Computed values

Q: What does anisotropic Eliashberg theory in r2SCAN give for orthorhombic Ga4IrCa (Pmma, no. 51)?
A: The Tc (anisotropic Eliashberg, r2SCAN) is 0.2 K.

Q: What does anisotropic Eliashberg theory in r2SCAN give for YZr6NbN8 (Fm-3m)?
A: The Tc (anisotropic Eliashberg, r2SCAN) is 17.1 K.

Q: What does anisotropic Eliashberg theory in r2SCAN give for CaNiCuP2 (P4/nmm)?
A: The Tc (anisotropic Eliashberg, r2SCAN) is 0.1 K.

Q: What does anisotropic Eliashberg theory in r2SCAN give for ScMgTiB6 (P6mm)?
A: The Tc (anisotropic Eliashberg, r2SCAN) is 0.3 K.

Q: What does anisotropic Eliashberg theory in r2SCAN give for tetragonal Sn2HgCu5Te4Se4 (P-42m, no. 111)?
A: The Tc (anisotropic Eliashberg, r2SCAN) is 0.0 K.

Task: estimate the anisotropic Eliashberg theory in r2SCAN result for rhombohedral TiZrN2 (R-3m, no. 166).
Answer: Tc (anisotropic Eliashberg, r2SCAN) 13.0 K

Task: estimate the anisotropic Eliashberg theory in r2SCAN result for rhombohedral Hf3ScN4 (R-3m, no. 166).
Answer: Tc (anisotropic Eliashberg, r2SCAN) 8.9 K

Q: What does anisotropic Eliashberg theory in r2SCAN give for hcp rhenium?
A: The Tc (anisotropic Eliashberg, r2SCAN) is 6.9 K.
Experimentally, it has a superconducting temperature of 1.697 K (hexagonal).

Task: estimate the anisotropic Eliashberg theory in r2SCAN result for trigonal Hf6CO (P-31c, no. 163).
Answer: Tc (anisotropic Eliashberg, r2SCAN) 0.0 K

Task: estimate the anisotropic Eliashberg theory in r2SCAN result for tetragonal In2Zr (I4_1/amd, no. 141).
Answer: Tc (anisotropic Eliashberg, r2SCAN) 0.0 K

Task: estimate the anisotropic Eliashberg theory in r2SCAN result for orthorhombic ZnTi4B6 (Cmmm, no. 65).
Answer: Tc (anisotropic Eliashberg, r2SCAN) 0.0 K

Q: What does anisotropic Eliashberg theory in r2SCAN give for rhombohedral Mo2Ti2C3 (R-3m, no. 166)?
A: The Tc (anisotropic Eliashberg, r2SCAN) is 7.1 K.

Task: estimate the anisotropic Eliashberg theory in r2SCAN result for rhombohedral YTbSe2 (R-3m, no. 166).
Answer: Tc (anisotropic Eliashberg, r2SCAN) 5.8 K

Task: estimate the anisotropic Eliashberg theory in r2SCAN result for Be3AlTi4N7 (P3m1).
Answer: Tc (anisotropic Eliashberg, r2SCAN) 6.8 K

Q: What does anisotropic Eliashberg theory in r2SCAN give for hexagonal Hg2Yb (P6/mmm, no. 191)?
A: The Tc (anisotropic Eliashberg, r2SCAN) is 0.0 K.

Task: estimate the anisotropic Eliashberg theory in r2SCAN result for tetragonal Sn2CdCu4AgTe4Se4 (P-42m, no. 111).
Answer: Tc (anisotropic Eliashberg, r2SCAN) 0.0 K